| crystal | space group | system | theory | remark | result |
|---|---|---|---|---|---|
| AuAlSbCl | R3m | at 1.5 GPa | GGA-PBE | - | density of states within about 0.2 eV of the Fermi level 0.354 states/eV per atom; mean Fermi velocity 6.801 10⁵ m/s |
| vanadium tungsten oxide (VWO5) | No. 107 | under an applied pressure of 20 GPa | GGA-PBE | - | density of states within about 0.2 eV of the Fermi level 0.273 states/eV per atom |
| tantalum chromium molybdenum nitride (TaCrMo2N4) | No. 187 | uniaxial [11-20] strain of -2.25% | r²SCAN | - | density of states within about 0.2 eV of the Fermi level 0.461 states/eV per atom; energy relative to the unstrained cell 8.375 meV/atom; uniaxial stress, positive in tension -12.57 GPa |
| TiHfGe2Si2 | C2 | on the lattice of TiTaGe2Si2 | GGA-PBE | - | density of states within about 0.2 eV of the Fermi level 0.337 states/eV per atom |
| SnGe3 | P-4m2 | +2% biaxial strain in the (100) plane | optB88-vdW | - | density of states within about 0.2 eV of the Fermi level 0.098 states/eV per atom; energy relative to the unstrained cell 7.041 meV/atom; mean in-plane stress, positive in tension 1.973 GPa |
| InGaSe3 | R32 | - | DFT-LDA | doubtful | density of states within about 0.2 eV of the Fermi level 0.032 states/eV per atom |
| CdTe | P63/mmc | - | PW91 | - | density of states within about 0.2 eV of the Fermi level 0.202 states/eV per atom; mean Fermi velocity 4.636 10⁵ m/s |
| ζ-Ta4C3 | No. 166 | - | PBE+D3(BJ) | - | density of states within about 0.2 eV of the Fermi level 0.289 states/eV per atom |
| intermetallic ScHfNi4 | No. 216 | - | GGA-PBE | - | density of states within about 0.2 eV of the Fermi level 0.678 states/eV per atom |
| silver telluride | No. 64 | - | GGA-PBEsol | - | density of states within about 0.2 eV of the Fermi level 0.115 states/eV per atom |
| chromium iron ruthenium nitride (Cr2FeRuN) | No. 123 | (110) in-plane biaxial strain of +1% | GGA-PBEsol | - | density of states within about 0.2 eV of the Fermi level 1.208 states/eV per atom; energy relative to the unstrained cell 3.957 meV/atom; mean in-plane stress, positive in tension 5.925 GPa |
| molybdenum titanium selenide (MoTiSe4) | - | 2D sheet, in the HfTiSe4 lattice | AM05 | - | density of states within about 0.2 eV of the Fermi level 0.751 states/eV per atom; spin polarisation near the Fermi level -1.14 %; largest spin moment on one atom 0.177 μB |
| molybdenum cobalt silicide (MoCoSi) | No. 216 | in the HfCoSi lattice | DFT-LDA | - | density of states within about 0.2 eV of the Fermi level 1.531 states/eV per atom; mean Fermi velocity 1.622 10⁵ m/s; largest spin moment on one atom 0.240 μB |
| intermetallic PtSn4 | No. 68 | - | WC | - | density of states within about 0.2 eV of the Fermi level 0.315 states/eV per atom |
| lithium tantalum niobium sulfide (Li2TaNbS6) | No. 148 | - | GGA-PBE | doubtful | density of states within about 0.2 eV of the Fermi level 0.048 states/eV per atom |
| Sn2SiC3 | Cm | - | GGA-PBE | - | density of states within about 0.2 eV of the Fermi level 0.237 states/eV per atom |